DFT results

r2SCAN with HSE06 band edges gives a Zr(i) center in Hf3ZrO8 in P-1, No. 2 (growth conditions most conducive to defect formation) (remark: further charges may be stable) a formation energy with Fermi level at valence band top (charge +4) of -9.85 eV, a formation energy with Fermi level at valence band top (charge +3) of -6.87 eV, a formation energy with Fermi level at valence band top (charge +2) of -3.28 eV, a formation energy with Fermi level at valence band top (charge +1) of 0.74 eV, a formation energy with Fermi level at valence band top (charge 0) of 4.96 eV and a formation energy with Fermi level at valence band top (charge -1) of 10.09 eV.